Computed values

Calculations on an antiparallel PtSe2 homobilayer with the stacking sequence AbC AcB (P_⊥ = 2 GPa, sites bottom → top, anions uppercase) with HSE06 on r2SCAN+rVV10 geometries (remark: not checked against measurements) yield a ΔV (electrostatic potential averaged over atomic sites, top layer − bottom layer) of 109.1 mV.
Calculations on an antiparallel HfS2 homobilayer with the stacking sequence AbC AcB (stacking order: bottom → top, anions: uppercase) with rev-vdW-DF2 with spin-orbit coupling (remark: not checked against measurements) yield a ΔV (electrostatic potential averaged over atomic sites, top layer − bottom layer) of 38.5 mV.